| formula | symmetry | system | theory | remark | smallest-magnitude principal value of the ⁷⁵As hyperfine tensor [MHz] | ⁷⁵As A-tensor principal value (second largest in magnitude) [MHz] | ⁷⁵As principal hyperfine coupling constant of largest magnitude [MHz] |
|---|---|---|---|---|---|---|---|
| zinc-blende GaAs | F-43m | As on Ga's site next to B on Ga's site, charge +1, spin 1/2, about Cs symmetry, nucleus: As with 4 As at 2.49 to 2.65 Å, part of the defect, 2.65 Å from the atom with the most spin | HSE | the isotropic part lacks core polarization; in a test radical the isotropic part was over 25% off the all-electron value | 2422 | 2474 | 2486 |